DFT results

r²SCAN with HSE06 band edges run on BeCN2 (space group I-4m2), silicon-for-nitrogen substitution (Si_N), chemical potentials set by the host's decomposition products finished: ΔEf(q = +3) with the Fermi energy at the VBM = 5.42 eV, ΔEf(q = +2) with the Fermi energy at the VBM = 5.92 eV, ΔEf(q = +1) with the Fermi energy at the VBM = 6.81 eV, ΔEf(q = -1) with the Fermi energy at the VBM = 12.54 eV